Calculated properties

- an O vacancy holding one H in amorphous Ga-Zn oxide (Ga:Zn = 1:1), charge 0, with H bonded to Ga at 1.64 Å, Zn at 1.96 Å, and 2.82 Å from the nearest O: DFT-r2SCAN (remark: a learned potential made the glass) Bader charge of the hydrogen atom -0.44 e
- a-Al2O3 slab with 7.2 surface OH per nm², reaction O-H* + MoOCl4 → O-MoOCl3* + HCl, 1.11 nm² cell, gas at 10 Pa: transition-state theory on HSE06-D3(BJ)//r2SCAN+rVV10 (remark: r2SCAN+rVV10 missed its lab check on sticking probabilities; includes a surface proton's move; one patch of a glass that a learned potential made; other bonds change too; the slab has a lower form) Arrhenius E_a of the reaction from the adsorbed state at 250 °C 0.23 eV, common logarithm of the forward reaction rate coefficient (per second, from the adsorbed state) at 250 °C 10.9